Calculated properties

Task: estimate the PBE0-D3(BJ) result for the gas-phase reaction La(iPrCp)3 + H2O → La(iPrCp)2(OH) + iPrCpH (remark: not checked against measurements).
Answer: reaction enthalpy change, ΔH_rxn (298 K) 51.8 kJ/mol and entropy change of the reaction at 298 K and 1 bar 65 J/(mol K)

Task: estimate the HSE06 on r2SCAN geometries result for an In atom (neighbours O at 2.01, 2.03, 2.05, 2.27 and 2.31 Å; nearest metal Ga at 3.00 Å; 5.1 Å from the defect) at an O vacancy (charge +1; the missing O was bonded to 3 Ga; nearest metals Ga at 1.8 Å, Ga at 2.0 Å, Ga at 2.2 Å, In at 3.3 Å and Ga at 3.4 Å) in indium gallium oxide (amorphous, 1 In per 2 Ga) (remark: a learned potential made the glass; this form is never the stable one in HSE06).
Answer: local s spin magnetization inside the PAW sphere 0.002 electrons, on-site p spin magnetisation within the PAW radius 0.001 electrons and on-site d spin population (PAW sphere) 0.001 electrons

Q: What does one-shot HSE06 on r2SCAN+rVV10 orbitals and geometries give for a slab model of the orthorhombic Pca21 HfO2 (110) surface (free-standing, 8 cation layers) (polar axis c, at +1.5% biaxial strain, bare) (remark: not checked against measurements; the k-mesh can miss a band edge)?
A: The E_vac − E_CBM(bulk) averaged over both faces is 0.79 eV.

Q: What does DFT (PBEsol) give for a single Mo adatom on a single pseudomorphic layer of Ru on Cu(111) (remark: the adatom is partly embedded, or the surface buckles under it; the added element's arrangement is assumed)?
A: The nearest-neighbour distance to Ru at the preferred adsorption site is 2.36 Å, the height above the topmost atom of the clean surface at the most stable adsorption site is 1.26 Å, the Bader charge at the preferred adsorption site is 0.60 e and the adatom local spin magnetic moment, magnitude, by Hirshfeld analysis at the energetically most favourable site is 0.01 μB.

Q: What does r2SCAN on PBEsol geometries give for randomly placed Si atoms on Pd sites in Pd2Si [P-62m] (12.2 per 100 lattice sites, or 18% of the Pd sites) (remark: the lattice partly rebuilt itself on relaxing; a cell changed shape, which a film might not allow)?
A: The approximate percentage of the projected density of states at E_F on Si atoms is 24 % and the approximate percentage of the projected density of states at E_F on Pd atoms is 76 %.

Q: What does HSE06 hybrid DFT give for v_O–F_O in theta-Al2O3 (in the lowest form on its migration path) (remark: the pair may not be bound; a rival form or path lies close; not checked against measurements)?
A: The lowest eigenvalue of the elastic dipole tensor in charge state +3, with the Fermi level at the VBM (positive for lattice expansion) is 0.3 eV, the intermediate principal value of the elastic dipole tensor (positive = expansive) for charge state +3, Fermi level at the VBM is 5.2 eV and the P_max(q = +3, E_F = E_VBM), largest eigenvalue of the elastic dipole tensor (positive = expansion) is 15.1 eV.

Task: estimate the PBEsol on r2SCAN geometries result for a Mg_Sc center in Al3Sc [Pm-3m] (remark: not checked against measurements).
Answer: E_sol(Mg), μ_Mg = E_bulk(Mg), μ_Sc = E_bulk(Sc) 2.27 eV

Task: estimate the PBE0-D3(BJ)/SMD//B3LYP-D4 with no outer waters result for the aqueous equilibrium [Co(H2O)6]²⁺ + CH4N2S ⇌ [Co(CH4N2S)(H2O)5]²⁺ + H2O (ligand, in any protonation state: thiourea) (remark: the same calculation in ωB97M-V/SMD missed its lab check; the method's mean absolute error on like measurements is 8.8 log units).
Answer: log₁₀ K_bind (25 °C) 1.2

Q: What does r2SCAN meta-GGA give for a free-standing 1.17 nm thick (010) film of NiSi [Pnma] (7 atomic layers) (remark: not checked against measurements)?
A: The energy per atom relative to the bulk crystal at 0 K is 0.256 eV/atom and the excess energy per unit nominal surface area at 0 K is 2.01 J/m2.

Q: What does r2SCAN-D4//ωB97X-D3(BJ) give for gaseous THF (name: tetrahydrofuran) (remark: this method's mean absolute error is over its lab check's limit)?
A: The vertical ionization energy is 9.15 eV.

Q: What does HSE06 hybrid DFT give for v_O–Li_Zn in ZnO (in its lowest form at each charge) (remark: not checked against measurements)?
A: The change in charged-state formation energy at E_F = VBM, q = -1, hydrostatic ΔV/V = -1.5% is -140 meV, the change in charged-state formation energy at E_F = VBM, q = -1, hydrostatic ΔV/V = +1.5% is 118 meV, the formation energy at -2% (001) biaxial strain relative to the unstrained crystal, charge state -1, Fermi level at the valence band maximum is -197 meV, the formation energy at -1% strain under [100] uniaxial stress relative to the unstrained crystal, charge state -1, energetically most favourable orientation, Fermi level at the valence band maximum is -66 meV and the formation energy at +1% strain under [100] uniaxial stress relative to the unstrained crystal, charge state -1, energetically most favourable orientation, Fermi level at the valence band maximum is -6 meV.

Task: estimate the ωB97M-V//r2SCAN+rVV10 result for the reaction O-H* + Ru(EtCp)2 → O-Ru(EtCp)* + EtCpH (Ru(EtCp)2 = bis(ethylcyclopentadienyl)ruthenium) at a full inhibitor layer of bis(dimethylamino)dimethylsilane (bound by SiMe2(NMe2)2 + H* → SiC4H12N* + C2H7N; 2.1 per nm²), less one molecule per cell, on amorphous SiO2 with 4.1 OH per nm² (1.45 nm² cell) (remark: not checked against measurements; one patch of a glass that a learned potential made; the reference layer relaxed to a lower form; the slab has a lower form).
Answer: E_TS relative to the separated reactants 1.28 eV, activation barrier from the adsorbed state 2.39 eV, ΔE_r for forming the adsorbed products from the non-interacting reactants 0.60 eV and overall energy change of reaction from isolated reactants to isolated products 2.10 eV

Q: What does scalar-relativistic ωB97M-V give for a neutral Zn atom interacting with a neutral Rh atom in vacuum (lowest electronic state found, relative to the separate atoms) (remark: not checked against measurements)?
A: The energy relative to the separated atoms at R = 2.2 Å is -1.054 eV.

Q: What does scalar-relativistic MP2 give for a neutral N atom interacting with a neutral Rb atom in vacuum (lowest electronic state found, relative to the separate atoms) (remark: not checked against measurements)?
A: The energy relative to the separated atoms at R = 1.6 Å is 2.858 eV, the energy relative to the separated atoms at R = 1.8 Å is 1.613 eV, the energy relative to the separated atoms at R = 2 Å is 0.206 eV and the energy relative to the separated atoms at R = 2.2 Å is -0.486 eV.

Q: What does LAK on r2SCAN geometries give for a Zn atom (neighbours O at 1.97, 2.02, 2.02 and 2.22 Å; H at 1.67 Å; nearest metal Zn at 2.86 Å; 1.67 Å from the defect) at interstitial H (charge 0; as H on metal; nearest metals Zn at 1.7 Å, Zn at 1.7 Å, Zn at 2.6 Å, Zn at 2.8 Å and Zn at 2.9 Å) in indium zinc oxide (amorphous, 1 In per 5 Zn) (remark: a learned potential made the glass; the isotropic part lacks core polarization; this form is never the stable one in HSE06)?
A: The Fermi contact term a_iso for ⁶⁷Zn is -39.4 MHz, the smallest-magnitude principal value of the ⁶⁷Zn hyperfine tensor is -24.5 MHz, the ⁶⁷Zn hyperfine principal value (intermediate in magnitude) is -34.7 MHz and the largest-magnitude principal component of the zinc-67 hyperfine interaction is -59.0 MHz.

Q: What does RPBE ΔSCF on r2SCAN+rVV10 geometries give for a surface W atom (bonded to 10 W, and to 2 C and Hf of the adsorbate; 0.1 Å above the adsorbate-free surface's top heavy atom) beside reacted HfCp2Me2 (split into C10H10Hf (on W) and 2 × CH3 (on W)) on bare W(110) (coverage 0.88 per nm²) (remark: its lab check passed, but had no case like this; other products may be lower)?
A: The E_B(W 4f7/2) (E_F = 0, calibrated to one experimental line) is 31.31 eV and the ΔE_B(W 4f7/2) relative to the substrate line is -0.08 eV.

Task: estimate the r2SCAN meta-GGA result for an O atom (bonded to 1 Ga and 2 Zn; to 1 Ga and 3 Zn without the defect; 1.98 Å from the defect) at interstitial H (charge -1; as a hydroxyl; nearest metals Ga at 2.5 Å, Ga at 2.5 Å, Zn at 2.6 Å, Zn at 3.0 Å and In at 3.3 Å) in amorphous InGaZnO4 (remark: not checked against measurements; a learned potential made the glass; it may ionize in a larger cell; metals trap two of the electrons, and in HSE06 such forms are almost never as stable as charge +1; includes a lasting rearrangement of the glass; without the cell's charged background, about 0.2 eV higher per unit of positive charge; with the core hole its sign may differ).
Answer: initial-state oxygen 1s core-electron binding energy minus its mean value in the film without defects -0.01 eV and O 1s binding energy shift in the initial-state approximation, relative to the same atom without the defect -0.72 eV

Q: What does ωB97M-V/SMD//B3LYP-D4 with 12 explicit outer waters give for the aqueous species Fe(C2H8N2)2(H2O)2³⁺ (octahedral, doublet, ligand bound by 4 amine N; ligand, in any protonation state: ethylenediamine)?
A: The total IAO charge on the outer water molecules is 0.54 e.

Q: What does ωB97X-D3(BJ) give for gaseous IrMe(CO)⁻ (doublet, anion of: carbonyl(methyl)iridium)?
A: The shortest distance from the central iridium atom to a ligand carbon atom is 1.821 Å, the longest Ir–C distance from the central atom to a ligand is 2.143 Å and the C–Ir–C angle is 179 deg.

Q: What does B2GP-PLYP-D3(BJ)//ωB97X-D3(BJ) give for the gas-phase dissociative electron attachment e⁻ + SnCl(OMe) → SnCl + OCH3⁻ (remark: not checked against measurements)?
A: The thermochemical threshold at 0 K is 2.00 eV.

Task: estimate the r2SCAN meta-GGA result for Al on Ga's site next to interstitial O in β-Ga2O3 [C2/m] (in its lowest form at each charge) (remark: not checked against measurements).
Answer: minimum principal component of the elastic dipole tensor for q = 0 (positive = expansive) 1.1 eV, median of the three elastic dipole tensor eigenvalues for the defect with charge 0 (positive when the crystal tends to expand) 5.5 eV and maximum eigenvalue of the elastic dipole tensor P_ij for q = 0 (positive = expansive) 11.9 eV

Task: estimate the binary-encounter-Bethe (BEB) theory on Hartree-Fock orbitals with an ωB97M-V threshold result for gaseous IrFCl2 (name: dichlorofluoroiridium) (remark: not checked against measurements; Hartree-Fock's electronic state may differ from DFT's).
Answer: total electron impact ionisation cross-section at 100 eV 11.0 Å², total electron impact ionisation cross-section at 200 eV 9.14 Å², total electron impact ionisation cross-section at 500 eV 5.56 Å² and total electron impact ionisation cross-section at 1000 eV 3.42 Å²

Q: What does ωB97X-D3(BJ) give for gaseous BiPh2⁻ (singlet, anion of: diphenylbismuth)?
A: The distance from central Bi to ligand C is 2.249 Å and the C–Bi–C angle is 94 deg.

Task: estimate the a mean-field microkinetic model on RPBE//rev-vdW-DF2 (worse than guessing on published processes) result for thermal ALD of IrAl on Al/Ir-terminated IrAl(110) from IrCp(CO)2, then Al(CH3)2Cl, then H2 (doses: 10 Pa for 2 s then 100 Pa for 10 s then 100 Pa for 10 s, with 5 s purges) (remark: this model missed its lab check; the model has no sink for the precursor's carbon, so any that stays limits growth; no sign that the precursor is stable; saturation is unsure, as dense layers rebuild the surface).
Answer: top of the ALD temperature window over a 50 to 400 °C sweep 250 °C

Task: estimate the r2SCAN + T-matrix and Boltzmann transport result for Y on Si's site in β-Si3N4 [P63/m] (charge -1, no free-carrier scattering, 1e20 defects/cm³, averaged over directions) (remark: this method missed its lab check on dopants that give free carriers; the defect's scattering is probably a little low; this method makes the pure crystal's conductivity far too high).
Answer: lattice thermal conductivity κ_L at 200 K 69.4 W/m-K, lattice thermal conductivity κ_L at 400 K 45.9 W/m-K and lattice thermal conductivity κ_L at 600 K 35.4 W/m-K

Q: What does DFT-LDA give for 6.25 cat.% Al-doped tetragonal ZrO2 (P42/nmc) with 1.56% compensating plus 3.12% uncompensated vacancies on the O sites (stress-free, one quasi-random Zr30Al2O61 cell) (remark: the same calculation in r2SCAN+rVV10 missed its lab check)?
A: The mean static relative permittivity at constant strain is 36.9, the ε_min^S (static, smallest principal value) is 23.0, the intermediate principal static dielectric constant at constant strain is 40.4 and the largest principal static dielectric constant at fixed strain is 47.2.

Task: estimate the CCSD(T)//ωB97X-D3(BJ) result for the gas-phase dissociative electron attachment e⁻ + SiHEt2 → SiHEt + C2H5⁻ (remark: not checked against measurements).
Answer: thermochemical threshold at 0 K 2.80 eV

Q: What does HISS give for a Bi_In center in c-In2O3 (on the In site with 6 O neighbours at a mean 2.19 Å, net spin 1 μB at charge +1 and 0 μB at charge 0)?
A: The configuration coordinate displacement ΔQ for the +1/0 transition is 1.51 amu^½ Å and the maximum displacement of any atom between the q = +1 and q = 0 geometries is 0.12 Å.

Task: estimate the LAK + Boltzmann transport with a constant mean free path result for LaIr2B2C [I4/mmm] (r2SCAN structure) (remark: not checked against measurements).
Answer: transverse ordinary magnetoresistance Δρ/ρ_0 (three-axis mean, B × mean free path = 100 T·nm) 0.94 %, transverse ordinary magnetoresistance Δρ/ρ_0 (three-axis mean, B × mean free path = 1000 T·nm) 23 %, longitudinal orbital MR (three-axis average, field × mean free path = 100 T nm) 0.40 % and longitudinal orbital MR (three-axis average, field × mean free path = 1000 T nm) 9.8 %

Task: estimate the r2SCAN meta-GGA result for interstitial Cl in NiSi2 [Fm-3m] (remark: the real crystal may never be dilute in its defects; a host atom left its site as it relaxed; may depend on the cell's size).
Answer: ΔV_rel, 192-site supercell 28.4 Å³, shortest defect–Ni distance 2.07 Å and Bader charge on the Cl point-defect atom -1.02 e

Task: estimate the transition-state theory on HSE06-D3(BJ)//r2SCAN+rVV10 result for the etch step (*Si)2(*SiH)CF + HF(g) → (*Si)(*SiH)CHF + *SiF (HF breaking the C-Si back bond; C in place of the reacting Si atom) on H-terminated Si(100)-(2×1) (one H per dimer atom) (1.18 nm² cell) (remark: r2SCAN+rVV10 missed its lab check on barriers).
Answer: log10 of the rate of passage through the TS in s⁻¹ per free site from the gas-phase reactant at 1 Torr and 25 °C -21.6, log10 of the rate of passage through the TS in s⁻¹ per free site from the gas-phase reactant at 1 Torr and 250 °C -11.0, log10 of the rate of passage through the TS in s⁻¹ per free site from the gas-phase reactant at 1 Torr and 600 °C -5.3, log10 of the rate constant in s⁻¹ for reaction from the adsorbed state at 25 °C -16.8, log10 of the rate constant in s⁻¹ for reaction from the adsorbed state at 250 °C -4.3 and log10 of the rate constant in s⁻¹ for reaction from the adsorbed state at 600 °C 2.4

Task: estimate the ωB97X-D3(BJ) result for the gas-phase ligand-exchange reaction WBr5 + BH3 → WHBr4 + BH2Br.
Answer: length of the newly formed W–H bond in the first product 1.67 Å, Mayer's bond order for the new tungsten-hydrogen bond in the first-listed product 0.91, partial atomic charge (Hirshfeld) on W in product 1 0.38 e, length of the newly formed B–Br bond in the second product 1.89 Å, Mayer's bond order for the new boron-bromine bond in the second-listed product 1.34 and B Hirshfeld charge (product 2) 0.15 e